Calculated properties

Crystal & Case & Theory & Remark & Result \\
\hline
TiNBr$_{3}$ adsorbed on the N/Ti-terminated TiN(100) surface & - & optB88-vdW//rev-vdW-DF2 & the same calculation in rev-vdW-DF2 missed its lab check & formation energy relative to Ti(s), HBr(g), NH$_{3}$(g) and H$_{2}$(g) -7.21 eV \\
Ta(HBr)NBr* on the N-terminated ε-TaN(10$\bar{1}$1) surface & - & rev-vdW-DF2 & this method missed its lab check; some starts fell apart, so it may be short-lived & formation energy relative to Ta(s), HBr(g), NH$_{3}$(g) and H$_{2}$(g) -3.55 eV \\
water interstitial (H2O or 2 OH) in a-InGaZnO$_{4}$ (low density, 5.53 g cm⁻³) & at a site beside a void where it rests at charge 0 as two hydroxyls, with O bonded to Ga at 1.94 Å, In at 2.27 Å, and O bonded to Zn at 1.94 Å, In at 2.09 Å, Fermi level at the conduction band minimum, against water vapour & DD-PBE0 & a learned potential made the glass; not checked against measurements, and a related check on crystals missed; without dispersion; one site in one model & formation energy at charge 0 -1.48 eV \\
Cl on O's site in amorphous In-Ga-Zn oxide (In:Ga:Zn = 1:4:1) & at an O site originally bonded to Ga at 1.83 Å, Ga at 1.92 Å, Ga at 2.15 Å, Fermi level at the conduction band minimum, against ½Cl2 and ½O2 & HISS & a learned potential made the glass; not checked against measurements; one site in one model; includes a lasting rearrangement of the glass & formation energy at charge -1 3.70 eV \\